Simulation summary

AlIn₂GaTe₄ [#97] / DFT-PBEsol (remark: doubtful: the cell and its end members may not have kept one structure) / mixing energy relative to In₃GaTe₄ and Al₃GaTe₄ in the I422 structure: 101.2 meV/atom